Q: What does LDA (VWN) give for W [Cccm]?
A: The calculated band gap is 0.00 eV.
Experimentally, W (Im-3m) has a band gap of 0 eV (a metal, no gap).